Computed values

LAK on r2SCAN geometries run on amorphous 2:3:1 indium-gallium-zinc oxide, O atom (bonded to 2 In and 2 Ga; 2.63 Å from the defect) at an O vacancy holding one H (charge -1; as H on metal; the missing O was bonded to 2 In and 2 Ga; nearest metals Ga at 1.8 Å, In at 2.4 Å, Ga at 2.5 Å, In at 3.1 Å and In at 3.3 Å) (remark: such values missed their lab check; a learned potential made the glass; it may ionize in a larger cell; metals trap two of the electrons, and in HSE06 such forms are almost never as stable as charge +1) finished: ¹⁷O C_Q = -2.57 MHz
r2SCAN-D4//ωB97X-D3(BJ) run on the product complex of the gas-phase ligand exchange Ni(CH2CHCH2)Cp + SiH(CH3)3 → NiHCp + Si(CH2CHCH2)(CH3)3, singlet (remark: not checked against measurements) finished: ΔH_298 with respect to the isolated reactants = -25.2 kJ/mol
r2SCAN run on interstitial H in amorphous In-Al-Zn-O with an In:Al:Zn atomic ratio of 3:1:2 (remark: a learned potential made the glass; not checked against measurements; in r2SCAN it would probably ionise first at some sites) finished: lowest single-hop barrier, standard deviation over sites (q = -1, H moves among the metals) = 0.39 eV
LAK on r2SCAN geometries run on amorphous ternary oxide containing gallium and zinc in a mole ratio of 1 to 1, Ga atom (bonded to 4 O; 3.03 Å from the defect) at an O vacancy holding two H (charge +2; as one H on metal and a hydroxyl; the missing O was bonded to 2 Ga and 1 Zn; nearest metals Zn at 1.7 Å, Ga at 1.8 Å, Ga at 3.0 Å, Ga at 3.1 Å and Ga at 3.6 Å) (remark: such values missed their lab check; a learned potential made the glass; includes a lasting rearrangement of the glass) finished: ⁷¹Ga quadrupole coupling constant (C_Q) = -17.8 MHz
r2SCAN on r2SCAN+rVV10 geometries run on aminated m-HfO₂(001) surface with bridging NH₂ and bridging OH coverages of 3.8 and 3.8 nm⁻², respectively, F atom (bonded to B, and to Hf of the surface) of intact adsorbed BF3, adsorbed at an areal density of 0.95/nm² (remark: the surface is metastable, as it has a lower form) finished: net Bader charge of the fluorine atom in the ground state = -0.84 e, q_Bader(F) with the core hole (hole charge included) = -0.04 e, adsorbate's uptake of Bader electrons in response to core ionisation (overstates the charge transfer) = 0.15
r2SCAN run on Si, interstitial carbon atom (Cᵢ), total magnetization (μB): 0 for q = 0, 1 for q = -1 (remark: such values missed their lab check) finished: emission FWHM at 0 K for hole capture in charge state -1 = 0.14 eV
r2SCAN+rVV10//rev-vdW-DF2 run on reaction Rh(EtCp)(cod)* + H* → Rh(cod)* + EtCpH* on Rh(111) precovered with 10.2 H per nm², 1.57 nm² cell, EtCpH: 1-ethylcyclopentadiene, cod: 1,5-cyclooctadiene (remark: the same calculation in rev-vdW-DF2 missed its lab check on clean surfaces' barriers; the barrier may be too high, as the path starts above the reactants' lowest state; the path may rise further; a lower path may have been missed; only an estimate, as no saddle converged; the slab's lower magnetic state isn't used) finished: energy barrier measured from the isolated adsorbed reactants = 1.12 eV
HISS run on substitutional W on the Hf site near the interface of amorphous HfO₂ on monolayer WS₂, d = 2.2 Å from interface 1 into a-HfO₂, local coordination 7 × O (remark: one site in one model; the defect moves or rebonds away from this site; not converged with the cell's size; its depth differs with its charge; the same calculation in HSE06 missed its lab check) finished: effective correlation energy U_eff at charge state +1 = 1.10 eV, effective correlation energy U_eff at charge state 0 = -0.87 eV
HSE06 run on MgO (Fm-3m), interstitial H, net spin 0 μB at charge +1 and 1 μB at charge 0 (remark: one charge is never the lowest (negative U)) finished: configuration coordinate displacement ΔQ for the +1/0 transition = 2.28 amu^½ Å, peak atomic displacement for the +1/0 charge-state pair = 0.86 Å
harmonic transition-state theory on optB88-vdW//rev-vdW-DF2 run on RuF₅(ads) → RuF₄(ads) + F(ads) on Al-terminated RuAl(100) at an F precoverage of 11.2 nm⁻², lateral cell area: 1.07 nm² (remark: the same calculation in rev-vdW-DF2 missed its lab check on clean surfaces' barriers; the surface itself rearranges; the layer rearranges into a higher form than its reference, and a lower one may exist) finished: decadic logarithm of the forward rate coefficient in s⁻¹ at 200 °C = 6.2, decadic logarithm of the forward rate coefficient in s⁻¹ at 300 °C = 7.4, decadic logarithm of the forward rate coefficient in s⁻¹ at 400 °C = 8.2, lg(k_rev/s⁻¹) at 300 °C, site-normalised, unit coverages = -4.5
HSE06 on r2SCAN geometries run on amorphous 5:1:3 indium-gallium-zinc oxide, O atom (bonded to 2 In and 1 Zn; to 2 In and 2 Zn without the defect; 3.09 Å from the defect) at an O vacancy (charge +2; the missing O was bonded to 2 In and 2 Zn; nearest metals In at 2.3 Å, In at 2.5 Å, Zn at 2.5 Å, Zn at 2.7 Å and Zn at 2.8 Å) (remark: such values missed their lab check; a learned potential made the glass; includes a lasting rearrangement of the glass) finished: ¹⁷O C_Q = 4.47 MHz
rev-vdW-DF2 run on MoOF₄(ads) → MoOF₃(ads) + F(ads) on Mo(110) at a Si precoverage of 10.7 nm⁻², lateral cell area: 1.12 nm² (remark: this method missed its lab check on clean surfaces' barriers) finished: intrinsic activation energy of the surface step, from the adsorbed reactant = 0.06 eV, saddle-point energy with respect to the gaseous reactant = -0.76 eV
r2SCAN with half a core hole run on amorphous 4:1:1 indium-gallium-zinc oxide, O atom (neighbours Ga at 1.88 Å (which has 4 O), Ga at 1.96 Å (4 O), Zn at 2.15 Å (3 O), In at 2.16 Å (5 O); 2.33 Å from the defect) at an O vacancy (charge 0; the missing O was bonded to 2 In, 1 Ga and 1 Zn; nearest metals Zn at 1.7 Å, Ga at 2.0 Å, In at 2.4 Å, In at 2.6 Å and Ga at 3.2 Å) (remark: such values missed their lab check; a learned potential made the glass) finished: chemical shift of the O K absorption edge onset vs. the same atom with the defect absent = -0.56 eV, E_centroid(with defect) − E_centroid(without defect) for the same atom's O K-edge absorption = -0.30 eV
LC-ωPBE-D3(BJ)/SMD//B3LYP-D4 with no outer waters run on aqueous conversion of [VO(HPO4)(H2O)4] (distorted octahedral, doublet, ligand bound by 1 phosphoryl O, protonated at phosphoryl O) to [VO(HPO4)(H2O)3] (octahedral, doublet, ligand bound by 2 phosphoryl O, protonated at phosphoryl O), balanced by liquid water; ligand, in any protonation state: phosphate (remark: not checked against measurements) finished: standard free energy change ΔG° at 25 °C = -3.7 kJ/mol
HSE06 on r2SCAN geometries run on In₂O₃ (amorphous), In atom (neighbours O at 2.12, 2.23, 2.24, 2.25, 2.45 and 2.52 Å; H at 1.91 Å; nearest metal In at 3.22 Å; 1.91 Å from the defect) at interstitial H (charge -1; as H on metal; nearest metals In at 1.9 Å, In at 2.0 Å, In at 2.8 Å, In at 3.3 Å and In at 3.6 Å) (remark: such values missed their lab check, which had only other elements; a learned potential made the glass; usually not the lowest form at this charge) finished: ¹¹⁵In C_Q = 194 MHz, asymmetry parameter of the nuclear quadrupole interaction = 0.77
r2SCAN with half a core hole run on amorphous InGaZnO4 (cooled at 270 K/ps), O atom (neighbours Zn at 2.09 Å (which has 4 O), In at 2.11 Å (5 O), In at 2.19 Å (6 O), In at 2.22 Å (5 O); 2.65 Å from the defect) at an O vacancy (charge 0; the missing O was bonded to 2 In and 1 Ga; nearest metals Ga at 1.7 Å, In at 2.0 Å, In at 2.5 Å, Zn at 2.9 Å and In at 3.0 Å), 1 eV broadening, energy scale calibrated to ZnO's measured peak (remark: such values missed their lab check; a learned potential made the glass) finished: X-ray absorption onset E_onset at the O K edge (0.25 Mb criterion) = 530.98 eV, centre of gravity of the oxygen K-edge X-ray absorption spectrum over 528–548 eV = 538.15 eV, energy of the 1st of 3 peaks in the oxygen K-edge X-ray absorption spectrum = 533.7 eV, energy of the 2nd of 3 peaks in the O K-edge XANES = 535.5 eV, energy of the 3rd of 3 peaks in the O K-edge XAS spectrum = 539.8 eV
HSE06 run on β-SiC, iridium dopant on a silicon site (Ir_Si), 3C polytype, charge 0, spin 1/2, about Cs symmetry, nucleus: Si with 4 C at 1.88 to 1.91 Å, 3.1 Å from the atom with the most spin (remark: probably depends on the cell's size) finished: Voronoi atomic spin population ρ = 0.009 electrons, PAW-sphere s spin population of the atom = 0.001 electrons, p-projected spin magnetization within the atom's PAW sphere = 0.002 electrons
TASK on r2SCAN geometries run on InAlP2 (P-4m2) with C on 6.25% of the Al sites (6.8×10²⁰ cm⁻³), ordered alloy, periodic array of neutral dopants, at the undoped r2SCAN lattice, site symmetry m, no spin-orbit coupling (remark: not checked against measurements; another form is close in energy, and other methods may prefer it) finished: computed centroid of the second-lowest minority-spin impurity band in the band gap, measured from the valence band maximum = 2.38 eV, computed E_bottom of the second-lowest minority-spin in-gap impurity band measured from the VBM = 2.19 eV, computed top edge of the second-lowest spin-minority impurity band in the band gap relative to the valence band maximum = 2.47 eV, band filling of the second-lowest minority-channel impurity band inside the gap = 0.0 %, percentage of the second-lowest minority-spin in-gap impurity band on C = 14 %, neighbor-atom character around C of the second-lowest in-gap impurity band in the minority-spin channel = 27 %
r2SCAN with HSE06 band edges + a polaron self-interaction correction run on GaAl3P4 (P-43m), Ba on Al's site, an ordered alloy (remark: this method missed its lab check) finished: transition level ε(−/0) measured from the VBM = 1.18 eV, transition level ε(−/0) measured down from the CBM = 1.12 eV
RPBE//rev-vdW-DF2 run on the reaction MoI4* + SiI3* → MoI3* + SiI4* on Si-terminated hexagonal MoSi2(10-11) (remark: the surface itself rearranges; an adsorbate has partly split) finished: energy barrier measured from the isolated adsorbed reactants = 1.27 eV
transition-state theory with Eckart tunneling on PW6B95-D3(BJ)//ωB97X-D3(BJ) run on vapor-phase protolysis InCp + HI → InI + C5H6 (remark: the same calculation in ωB97M-V missed its lab check on rates) finished: decadic logarithm of the reaction rate constant in cm³ per molecule per second at 100 °C in the high-pressure limit = -17.2, decadic logarithm of the reaction rate constant in cm³ per molecule per second at 200 °C in the high-pressure limit = -16.3, decadic logarithm of the reaction rate constant in cm³ per molecule per second at 300 °C in the high-pressure limit = -15.7, decadic logarithm of the reaction rate constant in cm³ per molecule per second at 400 °C in the high-pressure limit = -15.2
HSE06 on r2SCAN+rVV10 geometries run on polar orthorhombic (Pca21) Hf0.5Zr0.5O2 with Gd on 12.5% of the cation sites and compensating vacancies on 3.12% of the O sites, clamped to the polar phase's (001) plane at -2% biaxial strain, in its own lowest orientation, one quasi-random Hf14Zr14Gd4O62 cell (remark: not checked against measurements; 4f levels left out) finished: computed E_gap (counting any defect levels) = 5.31 eV
transition-state theory with Eckart tunneling on r2SCAN-D4//ωB97X-D3(BJ) run on gas-phase reaction Ta(CH₃)(NH₂)₂Cl₂ + NH₃ → Ta(NH₂)₃Cl₂ + CH₄ (remark: the same calculation in ωB97M-V missed its lab check on rates) finished: decadic logarithm of the reaction rate constant in cm³ per molecule per second at 100 °C in the high-pressure limit = -18.4, decadic logarithm of the reaction rate constant in cm³ per molecule per second at 200 °C in the high-pressure limit = -17.6, decadic logarithm of the reaction rate constant in cm³ per molecule per second at 300 °C in the high-pressure limit = -17.1, decadic logarithm of the reaction rate constant in cm³ per molecule per second at 400 °C in the high-pressure limit = -16.7
r2SCAN with semicore states run on amorphous ternary oxide containing gallium and zinc in a mole ratio of 5 to 1, O atom (bonded to 3 Ga at 1.82 to 1.92 Å) (the higher in coupling of 2 such), melt-quench model no. 4, without defects (remark: such values missed their lab check; a learned potential made the glass) finished: ¹⁷O C_Q = 5.73 MHz